DFT results

rigid-ion Morse (force field) run on rhombohedral barium strontium scandium oxide Ba2SrSc4O9 [R-3m] finished: bulk modulus B0 = 129 GPa
TASK run on rhombohedral Cd6HgSe3Te4 [R3m] finished: hole eff. mass (directional harmonic avg.) = 0.268 m₀
r²SCAN run on RbSnAs [R3m] finished: hole eff. mass (directional harmonic avg.) = 0.308 m₀
r²SCAN run on orthorhombic Y-Au compound Y3Au2 [Cmmm], in the unit cell of Y3Cu2 finished: mean nearest-neighbour distance = 2.846 Å, average distance from the Au site to its 9 nearest neighbors = 2.931 Å
SG4 run on tetragonal Hf-Pd compound Hf8Pd [I4/mmm] finished: density of states within about 0.2 eV of the Fermi energy = 1.170 states/eV per atom
DFT-LDA run on cubic Hf-Fe compound HfFe5 [F-43m], under an applied pressure of 2.5 GPa finished: density of states within about 0.2 eV of the Fermi energy = 1.317 states/eV per atom, spin polarisation in the vicinity of the Fermi level = -33.96 %, maximum atom-resolved spin moment = 2.555 μ_B
PET-OMat-S (machine-learned potential) run on tetragonal Ru-Al compound Ru3Al5 [P4mm] finished: cell volume per atom = 14.9 Å3/atom
GGA-PBEsol run on tetragonal Hf-Zr-Pd compound HfZr2Pd [P4/mmm] finished: cell volume per atom = 19.8 Å3/atom